DFT results

formula  symmetry  functional  formation energy from the elements [eV per atom]  expt.
rock-salt vanadium carbide  -  DFT (r2SCAN)  -0.53  formation enthalpy = -100.83 kJ/mol (298 K)
Sc2AsS  P4/nmm  DFT (r2SCAN)  -1.86  -